| crystal | theory | remark | result |
|---|---|---|---|
| single cobalt adatom at an A-type step, with its square microfacet, on Rh(111) | transition-state theory on RPBE with PBEsol's prefactor | the same calculation in r2SCAN+rVV10 missed its lab check on barriers | adatom jump rate per path on the terrace at 25 °C 3.4e+09 s⁻¹; adatom jump rate per path on the terrace at 100 °C 1.3e+10 s⁻¹; adatom jump rate per path on the terrace at 250 °C 6.5e+10 s⁻¹; adatom jump rate per path on the terrace at 400 °C 1.5e+11 s⁻¹ |
| single zirconium adatom at an A-type step, with its square microfacet, on Ag(111) | transition-state theory on r2SCAN+rVV10 | this method missed its lab check on barriers; the adatom is metastable, as it's lower once it enters or rearranges the surface; functionals disagree on its spin; only a scale, as the barrier is under 3 kT | adatom jump rate per path on the terrace at 25 °C 4.9e+11 s⁻¹; adatom jump rate per path on the terrace at 100 °C 6.1e+11 s⁻¹; adatom jump rate per path on the terrace at 250 °C 7.9e+11 s⁻¹; adatom jump rate per path on the terrace at 400 °C 9.2e+11 s⁻¹ |
| single Zr atom adsorbed at a close-packed step of Ta(110) | transition-state theory on r2SCAN+rVV10 with PBEsol's prefactor | this method missed its lab check on barriers; the slab's magnetism may be an artefact | adatom jump rate per path on the terrace at 25 °C 1.3e+09 s⁻¹; adatom jump rate per path on the terrace at 100 °C 5.6e+09 s⁻¹; adatom jump rate per path on the terrace at 250 °C 2.9e+10 s⁻¹; adatom jump rate per path on the terrace at 400 °C 7.1e+10 s⁻¹ |
| single manganese adatom at an A-type step, with its square microfacet, on Pd(111) | transition-state theory on RPBE with PBEsol's prefactor | the same calculation in r2SCAN+rVV10 missed its lab check on barriers; the slab's magnetism may be an artefact | adatom jump rate per path on the terrace at 25 °C 5.2e+10 s⁻¹; adatom jump rate per path on the terrace at 100 °C 1.1e+11 s⁻¹ |
| Pd/Au(111) (single adatom, B step, triangular microfacet) | transition-state theory on r2SCAN+rVV10 | this method missed its lab check on barriers; only a scale, as the barrier is under 3 kT | adatom jump rate per path on the terrace at 100 °C 2e+11 s⁻¹; adatom jump rate per path on the terrace at 250 °C 4.1e+11 s⁻¹; adatom jump rate per path on the terrace at 400 °C 6e+11 s⁻¹ |
| a single Ti adatom at a close-packed step of Pt(100) | transition-state theory on r2SCAN+rVV10 | this method missed its lab check on barriers; the adatom is metastable, as it's lower once it enters or rearranges the surface; the program warned about an electronic state | adatom jump rate per path on the terrace at 25 °C 4e-12 s⁻¹; adatom jump rate per path on the terrace at 100 °C 2.7e-07 s⁻¹; adatom jump rate per path on the terrace at 250 °C 0.084 s⁻¹; adatom jump rate per path on the terrace at 400 °C 94 s⁻¹ |
| single indium adatom at an A-type step, with its square microfacet, on Ni(111) | transition-state theory on r2SCAN+rVV10 with RPBE's prefactor | this method missed its lab check on barriers; only a scale, as the barrier is under 3 kT | adatom jump rate per path on the terrace at 25 °C 5.4e+10 s⁻¹; adatom jump rate per path on the terrace at 100 °C 9.2e+10 s⁻¹; adatom jump rate per path on the terrace at 250 °C 1.7e+11 s⁻¹; adatom jump rate per path on the terrace at 400 °C 2.3e+11 s⁻¹ |